DFT results

[r2SCAN+rVV10] Sr3Bi2Se6 in R-3m: energy barrier for interlayer sliding = 2.98 meV Å⁻²
[HSE06+D3] NaGeSiN3 in Cm: E_f = -0.8 eV atom⁻¹
[r2SCAN] SrRhSb in P2_1/c, #14: cell volume per atom = 26 Å3/atom
[HSE06] Ag16Mg7CdO32 in I-4, #82: calculated band gap = 2.4 eV
[r2SCAN] Ti2PtN(010) slab in Cmcm, #63: surface formation energy = 1.8 J m⁻²
[r2SCAN] SrNiAl4 in Pmma, #51: lowest antisite pair formation energy = 1.77 eV
[r2SCAN] alpha-MoSi2 in I4/mmm, #139: density = 6.30 g/cm3, cohesive energy = 5.46 eV atom⁻¹, electronic density of states at the Fermi level N(EF) = 0.068 per eV per atom; vs measured: density = 6.1 g/cm³
[r2SCAN] Pd8Sn in I4/mmm, #139: K0 = 178 GPa
[r2SCAN] Zr2SbP in P63/mmc: cell volume per atom = 21 Å3/atom
[r2SCAN] Zr2CoAs in P2_1/m, #11: E_f = -0.8 eV atom⁻¹
[r2SCAN] CuBe8Al7Si8N24 in P1, #1: magnetic moment per atom = 0.0 μB/atom
[r2SCAN+rVV10] wurtzite CdTe in P63mc: density = 5.75 g/cm3, energy relative to competing phases = -289 meV per atom, cohesive energy = 2.41 eV atom⁻¹; vs measured: density = 5.9 g/cm³ (wurtzite, 300 K); CdTe (F-43m): cohesive energy = 2.06 eV per atom (heats of formation)
[r2SCAN+D4] Ho3AlC3 in Pmma, (102) surface: workfunction = 2.8 eV
[HSE06] CaFe2O4-type BaLa2O4: calculated minimum direct energy gap = 4.59 eV
[r2SCAN, against HSE06's band edges] La3BiO6 in R-3, #148, interstitial Au atom: depth of the donor charge transition level from the CBM = 2.02 eV, min(ET − EV, EC − ET) for the deepest defect level = 1.86 eV, acceptor charge transition level referenced to the VBM = 1.86 eV
[r2SCAN] Mn5Si3-type Y5Si3, interstitial C atom: C–host binding energy for a single guest atom = 0.84 eV, volume occupied by a single inserted C atom = 3.6 Å³, difference in total cell magnetic moment (with minus without one interstitial C atom) = 0.00 μ_B
[r2SCAN+rVV10] La2GaGe2 in Immm, #71: K0 = 67 GPa
[r2SCAN] YTa(PO4)2(SeO4) in Cc, #9: magnetic moment per atom = 0.0 μB/atom
[r2SCAN] Ni6InTe2 in I4mm, #107: elongation of the equilibrium morphology = 1, flatness of the crystal's equilibrium form = 3.31, surface area fraction of the dominant form on the equilibrium crystal shape = 59 %, area-weighted mean surface energy from the Wulff construction = 0.67 J m⁻², energy of formation for a particle 5 nanometres in size = -0.010 eV atom⁻¹, sphericity of the Wulff shape = 0.74
[r2SCAN] Cs12Pb11SiBr24Cl12 in P1, #1: modulus of rigidity = 7 GPa, Young's modulus = 18 GPa
[RPBE] BaAu2(10-11) slab in P6/mmm, #191: RPBE adsorption energy of N = 2.26 eV
[r2SCAN] Mg8Tl in I4/mmm, (301) surface: surface formation energy = 0.6 J m⁻²
[r2SCAN] AcSc11Al12N24 in Pm: modulus of rigidity = 58 GPa, Young's modulus = 155 GPa
[G0W0 with spin-orbit coupling] NbBrCl4 in P-1, #2: calculated band gap = 3.8 eV
[r2SCAN] Hf4C3As in P63/mmc: E_f = -1.1 eV atom⁻¹
[r2SCAN] Na3AsS3 in P2_13, #198: density = 2.58 g/cm3, energy relative to competing phases = -57 meV per atom, cohesive energy = 3.15 eV atom⁻¹; vs measured: density = 2.47 g/cm³
[r2SCAN] Mn2Ni in Pnma, #62: modulus of rigidity = 59 GPa, Young's modulus = 150 GPa
[r2SCAN] ZrSnTe4 in Cmc2_1, #36: E_f = -0.6 eV atom⁻¹
[HSE06] γ-Zn3(PO4)2: calculated band gap = 5.7 eV
[HSEsol] Cs10BiAsS8Cl4 in Imm2, #44: cell volume per atom = 40 Å3/atom
[HSE06] Y2Cr2O7 pyrochlore: calculated minimum direct energy gap = 2.27 eV
[r2SCAN+rVV10] Nb2MoO6 in P21/c: E_f = -2.6 eV atom⁻¹